First-principles data

| formula | space group | system | method | result |
|---|---|---|---|---|
| Mg13In4Al12 | I-43m | - | DFT-r2SCAN | shear modulus 18 GPa; Young's modulus 48 GPa |
| Ca2Re2O7 | No. 36 | double counting: following, kelvin: 600 | r2SCAN+DMFT at 600 K, paramagnetic | paramagnet's gap by DMFT 0.0 eV |
| Li3IrPd4Cd4In4(210) surface | No. 225 | - | r2SCAN+rVV10 | surface energy 1.29 J/m² |
| KCu3Ni3Sc(P2O7)4 | P1 | - | r2SCAN+U | volume 11.0 Å³ per atom |
| BaSrTiO4 | No. 19 | without spin polarization | DFT-r2SCAN | density 4.94 g/cm³; cohesive energy 6.15 eV/atom |
| AlSi2C2N(010) surface | No. 31 | - | DFT-r2SCAN | surface energy 2.41 J/m² |
| CoPS | P213 | (100) surface, no spin | r2SCAN+rVV10 | surface energy 1.62 J/m² |
| Gd12Al17Si3O45N3 | No. 1 | - | DFT-r2SCAN | bulk modulus 186 GPa |
| Nb2AuB3 | No. 63 | - | DFT-r2SCAN | volume 11.3 Å³ per atom |
| HfTiC2 | No. 166 | - | DFT-r2SCAN | volume 11.3 Å³ per atom |
| beta-CuI | No. 164 | - | DFT-r2SCAN | shear modulus 8.3 GPa; Young's modulus 21.4 GPa |
| RbSc22C17 | No. 2 | - | DFT-r2SCAN | shear modulus 58 GPa; Young's modulus 148 GPa |
| Cs2NaYBr6 | P21/c | (100) surface | DFT-r2SCAN | surface energy 0.19 J/m² |
| RbHf2Zr2N5 | No. 160 | - | DFT-r2SCAN | volume 13.5 Å³ per atom |
| TiNbO3(0001) surface | No. 148 | - | DFT-r2SCAN | surface energy 0.99 J/m² |
| Cs2ZnTiS4 | No. 70 | - | DFT-HSE06 | theoretical least direct gap 3.50 eV; theoretical band gap with spin-orbit coupling 3.40 eV |